Crystal & System & Method & Remark & Specific resistance added to the clean boundary's [fΩ m²] & Specific resistance [fΩ m²] & Mean electron reflection probability [%] & Landauer conductance per area [×10¹⁵ S/m²] \\
\hline
Sn at the Σ3 (111)[1-10] symmetric tilt grain boundary in bcc W & substituting for W, 1.44 solute atoms per nm² & PBEsol + SOC + Landauer transport & the same calculation in r2SCAN missed its lab check on pure metals' clean boundaries; the functionals differ widely on the added resistance; may not be converged & 0.090 & 1.53 & 54.7 & 0.3578 \\
H at the Σ3 (111)[1-10] symmetric tilt grain boundary (coherent twin) in fcc Ir & interstitial, 5.21 solute atoms per nm² & PBEsol + SOC + Landauer transport & the same calculation in r2SCAN missed its lab check on pure metals' clean boundaries; the solute hardly binds there; the solute's site lies off the boundary plane; may not be converged & 0.025 & 0.162 & 22.8 & 1.402 \\